Formula & Symmetry & Case & expt. & Theory & Result \\
\hline
BaGa2SiSe6 & P1 & - & BaGa2SiSe6 (trigonal, R3): density 4.984 g/cm³ (X-ray density) & DFT-r2SCAN & density 4.80 g/cm³; energy above competing phases 1 meV/atom; cohesive energy 3.81 eV/atom \\
Hf2CuN(10-10) slab & P63/mmc & - & - & DFT-r2SCAN & work function 3.78 eV \\
AgZn3InS5 & P1 & - & - & r2SCAN+rVV10 & calculated least direct gap 1.73 eV \\
La2GeS(1 0 5) slab & I41/amd & - & - & DFT-r2SCAN & surface energy 0.86 J/m² \\
Sr2Pt4Si2As & I-4m2 & copper interstitial & - & DFT-r2SCAN & binding energy of one added Cu atom -0.17 eV; volume that one added Cu atom takes up 19.0 Å³; change of the cell's net moment with one Cu atom added 0.00 μB \\
chalcopyrite LiGaTe2(1 0 2) slab & I-42d & - & - & DFT-r2SCAN & surface energy 0.35 J/m² \\
Ta2MoIr & P42/mmc & - & - & DFT-r2SCAN & bulk modulus 269 GPa \\
Y3Cu9Al2 & Immm & - & - & r2SCAN+rVV10 & energy of formation -0.27 eV per atom \\
Hf3Co & Cmcm & dilute Bi dopant & - & DFT-r2SCAN & heat of solution of Bi 0.11 eV; heat of solution of Bi at saturation 0.92 eV; change of volume by one atom of Bi 2.7 Å³ \\
MnFe4Si3 & Amm2 & (100) surface, slab: large & - & learned potential, on a structure that it relaxed and DFT didn't & adsorption energy of COOH by a learned potential, on a structure that it relaxed and DFT didn't -1.18 eV; adsorption energy of HCOO by a learned potential, on a structure that it relaxed and DFT didn't -2.06 eV; adsorption energy of COOH less that of HCOO by a learned potential, on a structure that it relaxed and DFT didn't 0.872 eV \\
Ti3Al2 & R-3m & - & - & DFT-r2SCAN & volume 16.5 Å³ per atom \\
Cu2CdSiSe3S(0 0 1) slab & Cm & - & - & DD-RSH-CAM, as a correction to r2SCAN+rVV10 & ionisation energy by DD-RSH-CAM 5.76 eV; electron affinity by DD-RSH-CAM 3.40 eV \\